1. the gas-phase ion-pair formation e⁻ + IrOI2 → IrI2⁺ + O⁻ + e⁻: r2SCAN-D4//ωB97X-D3(BJ) (remark: not checked against measurements; a ground state's spin is unsure) thermochemical threshold at 0 K 12.19 eV
2. Sn(allyl)(g) + e⁻ → Sn(g) + allyl⁻(g): PBE0-D3(BJ)//ωB97X-D3(BJ) (remark: not checked against measurements; an atom's spin-orbit lowering may be too small) thermochemical threshold at 0 K 1.65 eV
3. the gas-phase ion-pair formation e⁻ + InMe3(PMe3) → InMe2(PMe3)⁺ + CH3⁻ + e⁻: PBE0-D3(BJ)//ωB97X-D3(BJ) (remark: not checked against measurements) thermochemical threshold at 0 K 7.50 eV
4. polar dissociation of an isolated AlH(SiH₃) molecule to Al(SiH₃)⁺ and H⁻ by electron impact: B2GP-PLYP-D3(BJ)//ωB97X-D3(BJ) (remark: not checked against measurements) thermochemical threshold at 0 K 8.89 eV
5. gas-phase dissociative ionization e⁻ + Ge(CH2tBu)Cl3 → Ge(CH2tBu)Cl2 + Cl⁺ + 2 e⁻: B2GP-PLYP-D3(BJ)//ωB97X-D3(BJ) (remark: not checked against measurements) thermochemical threshold at 0 K 16.83 eV
6. gas-phase dissociative electron attachment e⁻ + MoCl3(OEt) → MoCl3⁻ + OEt: B2GP-PLYP-D3(BJ)//ωB97X-D3(BJ) (remark: not checked against measurements; a structure keeps a stray imaginary mode) thermochemical threshold at 0 K 1.09 eV
7. gas-phase ion-pair formation e⁻ + HfCl4(OMe2) → HfCl4⁻ + Me2O⁺ + e⁻: B2GP-PLYP-D3(BJ)//ωB97X-D3(BJ) (remark: not checked against measurements) thermochemical threshold at 0 K 9.58 eV
8. gas-phase negative ion formation via e⁻ + HfHCl₂ → HfCl₂ + H⁻: B2GP-PLYP-D3(BJ)//ωB97X-D3(BJ) (remark: not checked against measurements; spin-contaminated) thermochemical threshold at 0 K 2.47 eV
9. gas-phase dissociative electron attachment e⁻ + TaCl4(dmae) → TaCl4⁻ + dmae, dmae: 2-dimethylaminoethoxo: PBE0-D3(BJ)//ωB97X-D3(BJ) (remark: not checked against measurements; the double hybrid and the other functionals disagree; a ground state's spin is unsure) thermochemical threshold at 0 K 2.90 eV
10. gas-phase dissociative electron attachment e⁻ + BMe3 → BMe2⁻ + CH3: CCSD(T)//ωB97X-D3(BJ) (remark: not checked against measurements) thermochemical threshold at 0 K 4.24 eV
11. gas-phase ion-pair formation e⁻ + MoCl3(OMe) → MoCl3⁻ + OCH3⁺ (rearranged) + e⁻: PBE0-D3(BJ)//ωB97X-D3(BJ) (remark: not checked against measurements) thermochemical threshold at 0 K 8.13 eV
12. S-loss channel forming RuS₂⁻ in DEA to gaseous RuS₃: PBE0-D3(BJ)//ωB97X-D3(BJ) (remark: not checked against measurements; the double hybrid and the other functionals disagree; a ground state's spin is unsure) thermochemical threshold at 0 K 1.17 eV
13. gas-phase ion-pair formation e⁻ + SnCl3(OSiMe3) → SnCl2(OSiMe3)⁺ (rearranged) + Cl⁻ + e⁻: ωB97M-V//ωB97X-D3(BJ) (remark: not checked against measurements) thermochemical threshold at 0 K 6.75 eV
14. fragmentation of a free GaBr molecule into atomic gallium and the Br⁻ anion upon electron capture: CCSD(T)//ωB97X-D3(BJ) (remark: not checked against measurements) thermochemical threshold at 0 K 0.85 eV
15. Br-loss channel forming BBr⁻ in DEA to gaseous BBr₂: ωB97M-V//ωB97X-D3(BJ) (remark: not checked against measurements) thermochemical threshold at 0 K 2.49 eV
16. gas-phase dissociative ionization e⁻ + WO2Me → WO2⁺ + CH3 + 2 e⁻: r2SCAN-D4//ωB97X-D3(BJ) (remark: not checked against measurements) thermochemical threshold at 0 K 12.03 eV